Calculated properties

Nb<sub>2</sub>Mo (001) (I4/mmm), t<sub>film</sub> = 14.6 Å by DFT (LDA) → WF 3.41 eV